Computed values

HSE12s gives the (010) surface of Fe9Ge (C2/m) (7.9 Å film) a density of states within about 0.2 eV of the Fermi energy of 0.244 states/eV per atom, a spin polarization near the Fermi level of -13.44 % and a largest local spin magnetic moment μ_spin of 3.377 Bohr magnetons.

GGA-PBEsol predicts that L12 NbRu3(311) surface (Pm-3m) (7.0 Å film) has a density of states within about 0.2 eV of the Fermi energy of 1.111 states/eV per atom.

rMS-RPBEl predicts that NdCo2B2(100) surface (I4/mmm) (3.5 Å film) has a density of states within about 0.2 eV of the Fermi energy of 3.351 states/eV per atom, a spin polarization near the Fermi level of 78.36 % and a largest local spin magnetic moment μ_spin of 3.033 Bohr magnetons.

r2SCAN+SOC predicts that Pd3Ag(111) surface (Pm-3m) (4.5 Å film) (remark: doubtful) has a density of states within about 0.2 eV of the Fermi energy of 1.377 states/eV per atom.

BEEF-vdW gives a (101) slab of Mg2Y3Sc (about 14 Å thick ({301} on the underlying tetragonal axes)) a density of states within about 0.2 eV of the Fermi energy of 1.521 states/eV per atom.

GGA-PBEsol gives SrPt2InSb(100) surface (P2_1/m) (9.4 Å film) a density of states within about 0.2 eV of the Fermi energy of 0.483 states/eV per atom.

HSE06 gives the (110) surface of HfIr5Al4 (P4/mmm) (8.4 Å film) a density of states within about 0.2 eV of the Fermi energy of 0.438 states/eV per atom.

r2SCAN+SOC predicts that the (110) surface of W4Mo5 (I4/mmm) (13.3 Å film) has a density of states within about 0.2 eV of the Fermi energy of 0.614 states/eV per atom.

HSE06 gives SrRuIrSi2(100) surface (I-4m2) (10.4 Å film) a density of states within about 0.2 eV of the Fermi energy of 0.377 states/eV per atom.

HISS gives the (110) surface of CoAgCu4 (P4mm) (7.3 Å film) a density of states within about 0.2 eV of the Fermi energy of 0.286 states/eV per atom and a largest local spin magnetic moment μ_spin of 2.306 Bohr magnetons.

GGA-PBEsol predicts that copper iron tin sulphide(100) surface (I-42m) (13.5 Å film) (remark: not the ground state) has a density of states within about 0.2 eV of the Fermi energy of 0.494 states/eV per atom, a spin polarization near the Fermi level of -11.64 % and a largest local spin magnetic moment μ_spin of 2.906 Bohr magnetons.

r²SCAN predicts that CaNi2Ga2(100) surface (P4/nmm) (8.2 Å film) has a density of states within about 0.2 eV of the Fermi energy of 0.555 states/eV per atom.